DFT results

Compound & Symmetry & Case & Method & Remark & A_iso(⁵¹V) [MHz] & Axial anisotropy (A∥ − A_iso)/2 of the ⁵¹V hyperfine tensor [MHz] \\
\hline
4H-SiC & P63mc & Al on Si's site next to vanadium (V, which isn't a vacancy) on Si's site, 4H polytype, charge -1, spin 1/2, on the hexagonal site of Si and the quasi-cubic site of Si, about Cs symmetry, nucleus: V with 4 C at 1.92 to 1.98 Å, part of the defect and with the most spin & HSE06 & transition-metal guests' couplings missed their lab check; the orbital term is left out, and may be large & -64.0 & -93.6 \\